DFT results

rhombohedral perovskite potassium niobate, +1% uniaxial strain along [11-20], other dimensions held by GW (G0W0 from PBE) => calculated E_gap 3.91 eV
V₆SnGe (Pm3̄, no. 200), +3% biaxial strain in the (001) plane by SevenNet-0 (machine-learned potential) => strain energy 14.54 meV per atom, direction-averaged in-plane stress σ_ip (positive for tension) 5.686 GPa
TiSnO4 (R-3m) by PBEsol => ρ 6.339 g cm⁻³, average nearest-neighbour interatomic distance 2.117 Å, lattice constant a 3.427 Å, lattice constant c 17.82 Å, average of the 8 shortest interatomic distances from the Sn site 2.177 Å
W₂MoReSe₈ (P3m1, no. 156) by PBE => magnetic moment 0.03 Bohr magnetons per atom
Ti₄CrC₅ (R3̄m, no. 166), -1.5% biaxial strain in the (0001) plane by PBE (remark: doubtful) => magnetic moment 0.02 Bohr magnetons per atom
ZnSiN₂ (zinc silicon nitride) (P3m1, no. 156) by PET-OMAD-S (machine-learned potential) => K_0 182 GPa
Sc₂Ru₃Ni₃C₂ (P4̄m2, no. 115) by PBE => formation energy from the elements -0.30 eV atom⁻¹
KLaHf₂O₆ (P4/mmm, no. 123) by revPBE => volume per atom 14.4 Å^3/atom